Task: estimate the rMS-RPBEl result for a (110) slab of CuGaOS (P2_1/c) (8.9 Å film).
Answer: ionization potential 5.00 eV

Task: estimate the HSE06 result for a (010) slab of SrCuInSe3 (P2_1/m) (6.1 Å film).
Answer: ionization potential 4.96 eV

Task: estimate the r²SCAN+D4 result for a two-dimensional (2D) nanosheet of GaCl (C2/m) (3 layers).
Answer: ionization potential 4.85 eV

Q: What does GGA-PBEsol give for a (0001) slab of Te (P3_121) (6.0 Å film)?
A: The ionization potential is 5.40 eV.
Experiment gives Te (P3121) an ionisation energy of 4.9 eV (photoemission threshold).

Q: What does HISS give for a (110) slab of Mg2SeTe (I-42d) (4.4 Å film)?
A: The ionization potential is 6.98 eV.

Q: What does GGA-PBEsol give for the (11-20) surface of BaCuSb (P63/mmc) (4.5 Å film)?
A: The ionization potential is 3.39 eV.

Task: estimate the r²SCAN+rVV10 result for a (001) slab of Mn2CuAs2O8 (P-1) (18.5 Å film).
Answer: ionization potential 5.76 eV

Q: What does r²SCAN give for a (001) slab of WTiO4 (P2_1) (15.2 Å film)?
A: The ionization potential is 6.10 eV.

Q: What does HSE06 give for the (100) surface of BaBiS2F (P4/nmm) (8.4 Å film)?
A: The ionization potential is 5.58 eV.

Q: What does r²SCAN give for a (11-20) slab of GaAl3As3Sb (P3m1) (8.2 Å film)?
A: The ionization potential is 5.42 eV.

Q: What does LDA give for a two-dimensional (2D) nanosheet of RhTeBr (P3m1) (2 layers) (remark: doubtful)?
A: The ionization potential is 4.64 eV.

Q: What does optB86b-vdW give for a sheet of V2O5 (C2/m) (1 layer)?
A: The ionization potential is 8.87 eV.

Task: estimate the HSE06 result for a sheet of FeTa2S6 (C2/m) (2 layers).
Answer: ionization potential 6.00 eV

Task: estimate the GGA-PBEsol result for a (010) slab of SrCa2Te3 (Immm) (16.1 Å film).
Answer: ionization potential 4.56 eV

Task: estimate the r²SCAN+D3(BJ) result for a sheet of Nb2Sn3S10 (C2/m) (1 layer).
Answer: ionization potential 5.84 eV

Task: estimate the LDA result for a (100) slab of Zn5STe4 (Imm2) (8.4 Å film).
Answer: ionization potential 5.48 eV